First-principles data

Q: What does vdW-DF2 give for triclinic Ba3 Pd1 Sn3 [P-1, #2]?
A: The N(E) within ~0.4 eV of EF is 0.593 states/eV per atom.

Task: estimate the DFT-PBEsol result for monoclinic Co2 Fe1 [P2_1/m, #11].
Answer: average volume per atom 10.1 Å³ per atom